Computed values

Within PBEsol, orthorhombic TiMoCSi (Pmm2) (remark: without LO-TO splitting) is found to have a highest phonon wavenumber at q = 0 (without LO–TO splitting) of 748 cm^-1.
Within PET-OMat-S (machine-learned potential), tetragonal Mn2CoZn (P4mm) (2.5 GPa) (remark: without LO-TO splitting) is found to have a highest phonon wavenumber at q = 0 (without LO–TO splitting) of 253 cm^-1.
tetragonal Zr2Ta2Pt (I4/mmm) was studied in PET-OMAD-S (machine-learned potential) (remark: without LO-TO splitting), where its highest phonon wavenumber at q = 0 (without LO–TO splitting) equals 209 cm^-1.
tetragonal Ti2ZnAl (P4/mmm) was studied in SevenNet-0 (machine-learned potential) (remark: without LO-TO splitting), where its highest phonon wavenumber at q = 0 (without LO–TO splitting) equals 313 cm^-1.
monoclinic BSF (P21/m) was studied in LDA (remark: without LO-TO splitting), where its highest phonon wavenumber at q = 0 (without LO–TO splitting) equals 1265 cm^-1.
Cd5Sn3Se8 (R-3m) (+3% biaxial strain in the (0001) plane) was studied in PBEsol (remark: without LO-TO splitting), where its highest phonon wavenumber at q = 0 (without LO–TO splitting) equals 147 cm^-1.
Within rVV10, trigonal ZrSn3S7Se (P3m1) (remark: without LO-TO splitting) is found to have a highest phonon wavenumber at q = 0 (without LO–TO splitting) of 328 cm^-1.
orthorhombic Al3GaSi2O10 (Pnn2) was studied in PBEsol (remark: without LO-TO splitting), where its highest phonon wavenumber at q = 0 (without LO–TO splitting) equals 1068 cm^-1.
hexagonal Sc3GaAl3Ge2 (P-62m) was studied in PET-OMAD-S (machine-learned potential) (remark: without LO-TO splitting), where its highest phonon wavenumber at q = 0 (without LO–TO splitting) equals 304 cm^-1.
Within SevenNet-0 (machine-learned potential), rhombohedral PbWF6 (R-3) (remark: without LO-TO splitting) is found to have a highest phonon wavenumber at q = 0 (without LO–TO splitting) of 526 cm^-1.
rhombohedral PdPt2Bi2 (R-3m) was studied in HISS (remark: without LO-TO splitting), where its highest phonon wavenumber at q = 0 (without LO–TO splitting) equals 165 cm^-1.
orthorhombic Rb3CuI2 (Immm) (+1% equibiaxial strain in (001)) was studied in PBEsol (remark: without LO-TO splitting), where its highest phonon wavenumber at q = 0 (without LO–TO splitting) equals 79 cm^-1.